## ScCrB2O6 (space group R-3, #148)
DFT-r2SCAN results
D_calc: 3.82 g/cm^3
energy above the lowest-energy combination of other phases: 3 meV atom⁻¹
cohesive energy: 6.59 eV/atom

## Cu2BiRbF8 (space group I422, #97)
DFT-HSE06 results
computed Eg^dir: 4.92 eV

## TlOs2O8P (space group I4/mmm, #139)
DFT-r2SCAN results
D_calc: 7.08 g/cm^3
energy above the lowest-energy combination of other phases: 11 meV atom⁻¹
cohesive energy: 5.15 eV/atom

## NaPS2 (space group Cm, #8)
DFT-HSE06 results
heat of formation: -0.49 eV/atom

## β1-ZnNi
DFT-r2SCAN results
D_calc: 8.91 g/cm^3
cohesive energy: 3.32 eV/atom
density of states at the Fermi energy: 0.272 per eV per atom

## ZnGdPO (space group R-3m, #166)
DFT-r2SCAN results
maximum local moment m_max: 6.85 μ_B
magnetization: 0.00 T
magnetic energy difference ΔE = E_other − EFM (lowest-energy other order): -5 meV per magnetic atom

## GdCuW2O8 (space group P2/c)
r2SCAN+U results
heat of formation: -2.38 eV/atom

## NiFeO5As (space group Imma, #74)
r2SCAN+U results
maximum spin polarization of the current over all directions: 0.0 %
largest altermagnetic splitting between spin-up and spin-down bands: 0.00 eV
average AM spin splitting: 0.000 eV
E(lowest non-altermagnetic order) − E(lowest altermagnetic order): -11.1 meV per magnetic atom